Simulation summary

With r2SCAN+rVV10, we obtain for MgWO$_{4}$ (magnesium tungsten oxide) (C2/c) (300 K) a median speed (heat carriers along the worst direction) of 1.4 km/s and a median lifetime (heat carriers along the worst direction) of 17 ps.
Calculations on RbMgI3 (Pnma) (at 300 K) with r2SCAN+rVV10 yield a median speed (heat carriers along the worst direction) of 1.2 km/s and a median lifetime (heat carriers along the worst direction) of 9.9 ps.
Calculations on NdPS (Pnma) (600 K) with r²SCAN yield a median speed (heat carriers along the worst direction) of 1.9 km/s and a median lifetime (heat carriers along the worst direction) of 9.7 ps.
Calculations on ScSbSe$_{3}$ (P2$_{1}$/m) (300 K) with r2SCAN+rVV10 yield a median speed (heat carriers along the worst direction) of 1.3 km/s and a median lifetime (heat carriers along the worst direction) of 110 ps.
Calculations on KAlTe$_{2}$ (potassium aluminum telluride) (I4/mcm) (300 K) with r2SCAN+rVV10 yield a median speed (heat carriers along the best direction) of 1.5 km/s and a median lifetime (heat carriers along the best direction) of 8.4 ps.
With r²SCAN, we obtain for RbBe$_{2}$(BO$_{3}$)F$_{2}$ (R-3c) (300 K) a median speed (heat carriers along the best direction) of 3.1 km/s and a median lifetime (heat carriers along the best direction) of 1.2 ps.
With r2SCAN+rVV10, we obtain for P2S3 (Pmn21) (at 300 K) a median speed (heat carriers along the worst direction) of 1.7 km/s and a median lifetime (heat carriers along the worst direction) of 11 ps.
Calculations on HfMoO4 (C2/m) (at 300 K) with r2SCAN+U yield a median speed (heat carriers along the best direction) of 3.3 km/s and a median lifetime (heat carriers along the best direction) of 9.3 ps.
Calculations on Ba$_{2}$ZnSbAs (P2$_{1}$/m) (300 K) with r2SCAN+rVV10 yield a median speed (heat carriers along the worst direction) of 1.0 km/s and a median lifetime (heat carriers along the worst direction) of 11 ps.
With r²SCAN, we obtain for Ca$_{5}$Sn$_{2}$P$_{6}$ (calcium tin phosphide) (Pbam) (300 K) a median speed (heat carriers along the worst direction) of 2.2 km/s and a median lifetime (heat carriers along the worst direction) of 9.3 ps.
With r²SCAN, we obtain for Cu$_{2}$HfTeSeS (C2/m) (300 K) a median speed (heat carriers along the worst direction) of 1.0 km/s and a median lifetime (heat carriers along the worst direction) of 37 ps.
With r2SCAN+rVV10, we obtain for chalcostibite CuSbS$_{2}$ (300 K) a median speed (heat carriers along the worst direction) of 1.4 km/s and a median lifetime (heat carriers along the worst direction) of 37 ps.
Calculations on MgIn2(BO3)2 (P-1) (at 600 K) with r²SCAN yield a median speed (heat carriers along the best direction) of 2.0 km/s and a median lifetime (heat carriers along the best direction) of 2.5 ps.
Calculations on ScI$_{3}$ (scandium iodide) (R-3) (300 K) with r2SCAN+rVV10 yield a median speed (heat carriers along the best direction) of 1.1 km/s and a median lifetime (heat carriers along the best direction) of 11 ps.
With r²SCAN, we obtain for Sm2OSeF2 (P63/m) (at 600 K) a median speed (heat carriers along the worst direction) of 1.5 km/s and a median lifetime (heat carriers along the worst direction) of 12 ps.
With r²SCAN, we obtain for Th$_{2}$N$_{2}$Te (I4/mmm) (600 K) a median speed (heat carriers along the worst direction) of 1.6 km/s and a median lifetime (heat carriers along the worst direction) of 8.9 ps.
Calculations on BaLaAgTe3 (Cmcm) (at 300 K) with r2SCAN+rVV10 yield a median speed (heat carriers along the worst direction) of 1.4 km/s and a median lifetime (heat carriers along the worst direction) of 16 ps.
With r2SCAN+rVV10, we obtain for BiTeSe (C2/m) (300 K) a median speed (heat carriers along the best direction) of 1.2 km/s and a median lifetime (heat carriers along the best direction) of 14 ps.
With r²SCAN, we obtain for Mg$_{4}$NF$_{5}$ (C2/m) (300 K) a median speed (heat carriers along the worst direction) of 1.9 km/s and a median lifetime (heat carriers along the worst direction) of 1.2 ps.
Calculations on ZrGeSe3S (Cmc21) (at 600 K) with r2SCAN+rVV10 yield a median speed (heat carriers along the best direction) of 2.0 km/s and a median lifetime (heat carriers along the best direction) of 9.2 ps.
Calculations on BiScSe$_{3}$ (bismuth scandium selenide) (R3m) (600 K) with r2SCAN+rVV10 yield a median speed (heat carriers along the worst direction) of 1.5 km/s and a median lifetime (heat carriers along the worst direction) of 57 ps.
Calculations on NdYbS$_{3}$ (neodymium ytterbium sulfide) (Cmcm) (300 K) with r²SCAN yield a median speed (heat carriers along the worst direction) of 1.3 km/s and a median lifetime (heat carriers along the worst direction) of 8.1 ps.
With r²SCAN, we obtain for MgNb$_{2}$S$_{4}$ (magnesium niobium sulfide) (Pnnm) (600 K) a median speed (heat carriers along the best direction) of 2.8 km/s and a median lifetime (heat carriers along the best direction) of 5.4 ps.
With r2SCAN+rVV10, we obtain for WMo3S8 (P-6m2) (at 600 K) a median speed (heat carriers along the worst direction) of 1.6 km/s and a median lifetime (heat carriers along the worst direction) of 50 ps.